When a (1 1 1)-oriented surface of Co3Ni in Pm-3m, no. 221 (film 6.0 angstroms in thickness) is calculated with LDA+SOC, the calculated band-gap energy is 0.00 eV.
When Fe replacing Mg (Fe_{Mg}) in geikielite (MgTiO3) (1 in every 8 substituted) is calculated with DFT-r2SCAN (remark: doubtful: the run may have ended in a false, metastable or unconverged electronic or spin state), the substitutional energy is 3.80 eV.
We ran GW (G₀W₀@r²SCAN) on Al replacing B (Al_{B}) in BaBF5 in Pmn2_1, no. 31 (1 in every 4 substituted) and found that its calculated widest gap in the density of states around EF is 10.96 eV and its calculated E_LUMO − E_HOMO is 10.96 eV.
We ran DFT-PBEsol on Pd8Ge in I4/mmm and found that its DOS within ~0.4 eV of EF is 1.057 states/eV per atom.